DFT results

[r2SCAN] BaNiIrP₂ (space group #119): reflectance (450 nm) = 32 %, reflectance (550 nm) = 29 %, reflectance (633 nm) = 39 %, reflectance (650 nm) = 42 %
[r2SCAN] TiNi₄Pt (space group #216): reflectance (450 nm) = 64 %, reflectance (550 nm) = 63 %, reflectance (633 nm) = 63 %, reflectance (650 nm) = 63 %
[r2SCAN] Li₂BaSi (space group #59): reflectance (450 nm) = 45 %, reflectance (550 nm) = 43 %, reflectance (633 nm) = 42 %, reflectance (650 nm) = 42 %
[r2SCAN] La₅Pt₂As (space group #140): reflectance (450 nm) = 35 %, reflectance (550 nm) = 48 %, reflectance (633 nm) = 59 %, reflectance (650 nm) = 59 %